Compound; Symmetry; Case; Method; Remark; Result
WCo2Ni; P4/mmm; -1.2% uniaxial strain along [001]; DFT (r2SCAN); -; volume 11.4 Å³ per atom
ordered SiS1.5Se0.5; P-1; P-1 order with 50% unlike pairs; r2SCAN+D4; doubtful: it includes the strain energy of another functional's geometry; energy relative to the ordered Cm structure -0.032 meV atom⁻¹